## baddeleyite (zirconium dioxide), Al dopant on a Zr site, charge +1, spin 1, about C1 symmetry
PBEsol on HSE06 geometries results
remark: a lower, rearranged state exists
sum of Al atomic spin populations: -0.01 electrons
sum of O atomic spin populations: 2.07 electrons
sum of Zr atomic spin populations: -0.06 electrons

## product complex of the gas-phase reaction Zr(N(CH3)2)4 + HOSiH2OSiH2OH → Zr(OSiH2OSiH2OH)(N(CH3)2)3 + HN(CH3)2, singlet; path: proton relay through the neighboring OH; second reactant: a molecular model of a pair of neighbouring silanols; surface modeled: silica
ωB97X-D3(BJ) results
entropy with respect to the infinitely separated reactants (298 K, 1 bar): -243.7 J/(mol K)
Zr···O separation in the additional bonding contact between the reactants: 2.51 angstrom
Mayer bond order (MBO) of the additional Zr–O bond linking the reactants: 0.29
net Hirshfeld charge on the first reactant moiety: 0.15 e

## gas-phase reaction Ti(C5Me5)(OiPr)3 → Ti(C5Me5)H(OiPr)2 + Me2CO
PBE0-D3(BJ) results
remark: not checked against measurements
one-step enthalpic barrier at 298 K: 210.7 kJ/mol
ΔS‡ (298 K, 1 bar), one step: -15 J/(mol K)

## gas-phase dissociative ionization e⁻ + BMe2 → BMe⁺ + CH3 + 2 e⁻
ωB97M-V//ωB97X-D3(BJ) results
remark: not checked against measurements
0 K thermochemical threshold energy: 11.91 eV

## Ge-doped monoclinic ZrO2 (P21/c) with 6.25% of cation sites substituted, clamped to the polar phase's (111) plane at -1% biaxial strain, in its own lowest orientation, one quasi-random Zr30Ge2O64 cell
DFT-LDA results
remark: not checked against measurements; the monoclinic phase is strongly distorted
energy referenced to the polar Pca21 film: 8.3 meV per formula unit

## Ge(GeH3)(OH)2–H molecule in an aqueous medium, before any attack on the bond shown by the dash
ωB97M-V/SMD//B3LYP-D4 results
Wiberg bond order between the central Ge and the leaving H: 0.93
IAO charge on the central Ge atom: 1.05 e
leaving-hydrogen IAO charge: -0.10 e
HOMO level: -9.793 eV
E(LUMO) (may correspond to a diffuse state): 1.009 eV

## a Si dangling bond (backed by three Si) near the interface of HfO2/SiO2 on Si(001), 0.6 Å into the Si from interface 4, the lower (001) face of Si against SiO2, total charge 0, reaction: Si• + HF → Si-F + H
r2SCAN meta-GGA results
remark: one path at one site in one model; the released atom ends up bonded, not free; not checked against measurements
transition-state energy, E_TS, with the bare neutral dangling bond and HF in the gas phase as the energy zero: 1.10 eV
E_FS − E(DB⁰) − E(HF, gas): -0.26 eV
energy of the separated products relative to the separated reactants: 0.51 eV

## InAl7N8 [Cm, #8], As dopant on an Al site, an ordered alloy, on the 2a site with 4 N neighbours at a mean 1.91 Å, with chemical potentials relative to the elements of -0.78 eV for As and -3.06 eV for Al
r2SCAN with HSE06 band edges results
remark: not checked against measurements
formation energy (charge +2, Fermi level at VBM): -1.77 eV
formation energy (charge +1, Fermi level at VBM): 1.17 eV
formation energy (charge 0, Fermi level at VBM): 3.85 eV
formation energy (charge -1, Fermi level at VBM): 8.01 eV
formation energy (charge -2, Fermi level at VBM): 12.37 eV
formation energy for E_F in the middle of the band gap: 2.76 eV

## hydroxylated α-Al2O3(1-102), with 4.1 terminal OH and 4.1 bridging OH per nm², etch step *Al + *OH + HBr(g) → *Al-Br + H2O(g) (HBr turning OH into H2O), 1.22 nm² cell
HSE06-D3(BJ)//r2SCAN+rVV10 results
remark: not checked against measurements; a better way to the gas may need less; no saddle was found
overall energy barrier, desorption included (largest energy rise from any state to any later state): 1.52 eV

## F at the Cu(111)/β-Si3N4(0001) coincidence interface, one solute atom per 0.50 nm², matched at 9:1 surface cells, rotated by 0°, Si3N4 strained by -0.3% and -0.3%
DFT (PBEsol) results
remark: not checked against measurements; an idealized interface, with no sites tried inside the Si3N4
lowest segregation energy, referenced to a substitutional site in bulk Cu (negative values favour segregation): -2.41 eV

## amorphous SiO2 surface with OH at an areal density of 4.1 nm⁻², N atom (in C2H8N, which has no bond to the surface; bonded to 2 H and 2 C; donating 2 H bonds to O) of reacted HNMe2 (turned into C2H8N (with H from the slab, with no bond to the surface)), coverage 0.69 per nm²
r2SCAN ΔSCF on r2SCAN+rVV10 geometries results
remark: not checked against measurements; one small patch, and a learned potential made the glass; the surface is metastable, as it has a lower form; other products may be lower
core-level N 1s binding-energy shift (relative to N bonded to H and 2 C in gaseous HNMe2): 2.06 eV
initial-state part of the N 1s shift (relative to N bonded to H and 2 C in gaseous HNMe2): 2.97 eV
final-state (screening) part of the N 1s shift (relative to N bonded to H and 2 C in gaseous HNMe2): -0.91 eV

## reaction of adsorbed RuF5 with adsorbed SiCl3 to form adsorbed RuF4 and SiCl3F on CsCl-type RuSi(110) with mixed Ru/Si termination
rev-vdW-DF2 results
remark: this method puts whole depositions too far uphill
reaction energy with each species adsorbed separately: -0.09 eV